{"formula": "orthorhombic La3Y", "sg": "Cmmm, #65", "xc": "r2SCAN meta-GGA", "absorption of a small sphere in water (400 to 700 nm) [μm²/μm³]": 15, "absorption of a small sphere in water (700 to 1350 nm) [μm²/μm³]": 3.5}
{"formula": "KSrTiBr6", "sg": "Cc", "xc": "r2SCAN+U+rVV10 shifted to the HSE06 gap", "refractive index at 589 nm (along c)": 1.92, "refractive index at 589 nm (along b)": 1.95, "refractive index at 589 nm (along a)": 1.96}